Pd$_3$SbAs (space group C2/m) | r²SCAN | ħω_p (intraband, unscreened) 3.78 eV | minimum unscreened ħω_p over polarizations 3.13 eV | lowest plasmon energy ħω_pl 13.04 eV | plasmonic figure of merit −ε′/ε″ at 633 nm 0.47 | solar absorptance at zero transmittance 36 % | light transmittance τ$_v$ of a 10 nm layer 25 %
Dy$_4$B$_6$O$_{15}$ (space group C2/c) | r²SCAN | ⟨q$_{Bader}$⟩(Dy) 2.26 e | ⟨q$_{Bader}$⟩(B) 2.43 e | ⟨q$_{Bader}$⟩(O) -1.58 e
TbPdBi (space group F-43m) | r²SCAN+rVV10 | distance between the nearest palladium and bismuth atoms 2.88 Å | distance between the nearest terbium and palladium atoms 2.88 Å
Hf4Ni2SbP (space group Pm) | r²SCAN | ε′(633 nm) 2.6 | ε″(633 nm) 14
CuTeSe$_2$ (space group Cm) | r²SCAN+rVV10 | mean Bader atomic volume of copper 14.5 Å^3 | mean Bader atomic volume of tellurium 30.9 Å^3 | mean Bader atomic volume of selenium 27.7 Å^3
La$_2$Ni$_3$AuSn$_4$ (space group P-4m2) | r²SCAN | interband contribution to ε$_2$ at 0.5 eV 47 | interband contribution to ε$_2$ at 0.75 eV 33 | interband contribution to ε$_2$ at 1 eV 23 | interband contribution to ε$_2$ at 1.25 eV 17 | interband contribution to ε$_2$ at 1.5 eV 17 | interband contribution to ε$_2$ at 2 eV 15
MgCdIn$_2$Cl$_6$ (space group P4mm) | HSE06 | computed E$_{gap}$ 3.44 eV
Ba2AuGa2 (space group C2/c) | r²SCAN | ε′(633 nm) 0.00 | ε″(633 nm) 16
Ca5In2 (space group Ibam) | r²SCAN | reflectivity at 450 nm 58 % | reflectivity at 550 nm 58 % | reflectivity at 633 nm 58 % | reflectivity at 650 nm 58 %
Ba$_6$Bi$_2$AsP (space group P2$_1$/c) | r²SCAN+rVV10 | principal component of the electric field gradient at the bismuth site -12.3 ×10²¹ V/m² | Bi-site field-gradient asymmetry parameter 0.20 | modulus of the bismuth nuclear quadrupole coupling e²Qq/h 125 MHz | highest nuclear quadrupole resonance frequency of bismuth 20.8 MHz | principal component of the electric field gradient at the arsenic site 3.54 ×10²¹ V/m² | As-site field-gradient asymmetry parameter 0.52
Hf$_4$Co (space group I4/m) | r²SCAN | Hf 5d orbital occupancy per atom 3.1 | Hf 5d-band center vs. E$_F$ (occupied states) -1.79 eV | Co 3d orbital occupancy per atom 7.8 | Co 3d-band center vs. E$_F$ (occupied states) -2.48 eV
Ba$_2$LaZrO$_6$ (space group C2/m) | r²SCAN | mean Bader atomic volume of barium 24.2 Å^3 | mean Bader atomic volume of lanthanum 17.8 Å^3 | mean Bader atomic volume of zirconium 10.0 Å^3 | mean Bader atomic volume of oxygen 15.3 Å^3